Computed values

When Y2InGa9N12 (P1) is calculated with DFT (PBE) (remark: doubtful), the reciprocal of the direction-averaged inverse hole effective mass is 4.066 mₑ.
We ran DFT (PBE) on SnSiGe2O8 (P-1) and found that its reciprocal of the direction-averaged inverse hole effective mass is 1.402 mₑ and its mixing enthalpy with respect to C2/m SnGe3O8 and C2/m SnSi3O8 is 10.49 meV atom⁻¹.
We ran r2SCAN+D3(BJ) on an isolated sheet of Sb3GaSeS3Te2 (Cm) (2-layer stack) (remark: doubtful: the gap is so narrow that the bands may be inverted) and found that its reciprocal of the direction-averaged inverse hole effective mass is 0.575 mₑ.
We ran PBE+D3(BJ) on scandium(III) chloride (R-3) and found that its reciprocal of the direction-averaged inverse hole effective mass is 1.517 mₑ.
When an isolated sheet of BiSbTe3 (R-3m) (3-layer stack) is calculated with r2SCAN+D4, the reciprocal of the direction-averaged inverse hole effective mass is 1.182 mₑ.
When an isolated sheet of rhombohedral tungsten disulphide (1-layer) is calculated with optB88-vdW (remark: doubtful), the reciprocal of the direction-averaged inverse hole effective mass is 0.443 mₑ.
We ran revPBE+D3(BJ) on CsKAgSbCl6 (F-43m) and found that its reciprocal of the direction-averaged inverse hole effective mass is 0.408 mₑ, its G_H is 10.45 GPa, its isotropic Young's modulus in the Voigt–Reuss–Hill (VRH) scheme is 27.85 GPa, its maximum zone-centre phonon frequency ω_max of the modelled cell is 278.4 cm^-1, its Poisson's ratio from the Hill-averaged bulk and shear moduli is 0.333 and its polycrystalline longitudinal elastic wave velocity v_l is 3.544 km s⁻¹.
When a sheet of ScBiSb2Te6 (Pm) (1 layer) is calculated with PBE+D3(BJ), the reciprocal of the direction-averaged inverse hole effective mass is 0.921 mₑ.
When an isolated sheet of orthorhombic germanium(II) sulfide (Pnma) (4-layer stack) is calculated with rSCAN (remark: doubtful), the reciprocal of the direction-averaged inverse hole effective mass is 2.012 mₑ.
We ran DFT (PBE) on ScInN2 (R3m) and found that its reciprocal of the direction-averaged inverse hole effective mass is 0.934 mₑ.
We ran DFT (PBE) on Si2TeS3 (C2) and found that its reciprocal of the direction-averaged inverse hole effective mass is 1.799 mₑ, its G_H is 15.60 GPa, its isotropic Young's modulus in the Voigt–Reuss–Hill (VRH) scheme is 37.69 GPa, its maximum zone-centre phonon frequency ω_max of the modelled cell is 505.2 cm^-1, its mixing enthalpy with respect to I-42d SiS2 and I-42d SiTe2 is 23.68 meV atom⁻¹ and its Poisson's ratio from the Hill-averaged bulk and shear moduli is 0.208.
We ran r2SCAN meta-GGA on an isolated sheet of palladium thiophosphate (P-3m1) (1-layer) (remark: doubtful) and found that its reciprocal of the direction-averaged inverse hole effective mass is 1.107 mₑ.
When Na2Li2InVO6 (Cm) is calculated with PBE+U (remark: doubtful), the reciprocal of the direction-averaged inverse hole effective mass is 8.359 mₑ.
We ran r2SCAN meta-GGA on InGa3P2Sb2 (Fmm2) (remark: doubtful: the gap is so narrow that the bands may be inverted) and found that its reciprocal of the direction-averaged inverse hole effective mass is 0.083 mₑ.
We ran DFT-LDA on an isolated sheet of arsenic(III) selenide (P21/c) (3-layer stack) and found that its reciprocal of the direction-averaged inverse hole effective mass is 0.348 mₑ.
We ran r2SCAN meta-GGA on Ca2MgCdF8 (Pmm2) (remark: doubtful) and found that its reciprocal of the direction-averaged inverse hole effective mass is 3.211 mₑ.
We ran PBE+D3(BJ) on Hf2Sn2S3Se5 (Cm) and found that its reciprocal of the direction-averaged inverse hole effective mass is 0.447 mₑ.
We ran DFT (PBE) on ScInAl2O6 (R3) (remark: doubtful) and found that its reciprocal of the direction-averaged inverse hole effective mass is 4.935 mₑ.
When an isolated sheet of Mo3S4SeTe (Cm) (3-layer stack) is calculated with PBE+D3(BJ), the reciprocal of the direction-averaged inverse hole effective mass is 1.348 mₑ.
We ran optB86b-vdW on FeTeS (Pmn21) and found that its reciprocal of the direction-averaged inverse hole effective mass is 0.632 mₑ.
We ran DFT (PBEsol) on Ga2Al2Se5S (Cm) and found that its reciprocal of the direction-averaged inverse hole effective mass is 0.948 mₑ and its mixing enthalpy with respect to Cm GaAlS3 and Cm GaAlSe3 is 4.164 meV atom⁻¹.
We ran PBEsol+D3 on SnGe3Si4C8 (R3m) and found that its reciprocal of the direction-averaged inverse hole effective mass is 0.451 mₑ.
When In2AlAs3 (Pm) is calculated with r2SCAN meta-GGA, the reciprocal of the direction-averaged inverse hole effective mass is 0.126 mₑ.
We ran r2SCAN meta-GGA on InGaAl2O6 (R3) (remark: doubtful) and found that its reciprocal of the direction-averaged inverse hole effective mass is 1.681 mₑ.
When SrBiSbO6 (P312) is calculated with DFT (PBEsol), the reciprocal of the direction-averaged inverse hole effective mass is 3.771 mₑ, the G_H is 40.87 GPa, the isotropic Young's modulus in the Voigt–Reuss–Hill (VRH) scheme is 106.1 GPa, the maximum zone-centre phonon frequency ω_max of the modelled cell is 617.9 cm^-1, the mixing enthalpy with respect to P-31m SrSb2O6 and P-31m SrBi2O6 is 3.189 meV atom⁻¹ and the Poisson's ratio from the Hill-averaged bulk and shear moduli is 0.298.
We ran r2SCAN+D3(BJ) on a sheet of CdCl2 (R-3m) (2 layers) (remark: doubtful) and found that its reciprocal of the direction-averaged inverse hole effective mass is 1.157 mₑ.
We ran DFT (PBE) on Au2SbAsO8 (C2) and found that its reciprocal of the direction-averaged inverse hole effective mass is 1.997 mₑ.
We ran PBE+D3(BJ) on an isolated sheet of MoSeTe (P-3m1) (3-layer stack) and found that its reciprocal of the direction-averaged inverse hole effective mass is 0.762 mₑ.
We ran DFT-LDA on InGaAl4N6 (Cm) (remark: doubtful) and found that its reciprocal of the direction-averaged inverse hole effective mass is 0.870 mₑ.
We ran rSCAN on Mg3ZnCd2S3Se3 (P31m) and found that its reciprocal of the direction-averaged inverse hole effective mass is 0.408 mₑ.
When MoWS6 (P4cc) is calculated with TPSS, the reciprocal of the direction-averaged inverse hole effective mass is 1.510 mₑ.
We ran RPBE on YSc2AlN4 (I-4m2) and found that its reciprocal of the direction-averaged inverse hole effective mass is 0.334 mₑ.